First-principles data

Calculations on an O atom (bonded to 1 In, 1 Ga and 2 Zn; 3.20 Å from the defect) at an O vacancy holding two H (charge 0; as two H on metals; the missing O was bonded to 3 In and 1 Ga; nearest metals Ga at 1.7 Å, In at 2.1 Å, In at 2.3 Å, In at 2.6 Å and Zn at 3.4 Å) in a-InGaZnO4 with LAK on r²SCAN geometries (remark: such values missed their lab check; a learned potential made the glass) yield a quadrupole coupling C_Q of ¹⁷O of -2.80 MHz.